VSi2 (P6222), interstitial C, most stable site, C next to 4 Si and 4 V / r²SCAN / nearest C–Si separation: 1.93 angstrom / nearest C–V separation: 2.47 angstrom / d(C–nearest ideal Si site): 1.66 angstrom